When TiPt2S5Se in #8 (+0.75% uniaxial strain along [100]) is calculated with PET-OMat-S+D3(BJ) (machine-learned potential), the volume is 18.4 Å³/atom.